DFT results

When ordered TaSi0.5Ge0.5 [Immm, orthorhombic] is calculated with PET-OMAD-S (machine-learned potential), the lowest ω_opt(Γ) (< 0 if imaginary) is -92.88 cm⁻¹.